Calculated properties

* hydroxylated m-HfO2(-111) (2.3 terminal OH/nm², 2.3 bridging OH/nm²), reaction O-H* + HfCl4 → O-HfCl3* + HCl at a full inhibitor layer of aniline (bound by aniline + OH* → C6H6N* + H2O; 4.6 per nm²), less one molecule per cell,, 10 Pa gas pressure, 1.31 nm² cell: transition-state theory on ωB97M-V//r²SCAN+rVV10 (remark: not checked against measurements; with estimated vibrations) log10 k_fwd (k_fwd in s⁻¹, adsorbed reactant) at 250 °C 6.2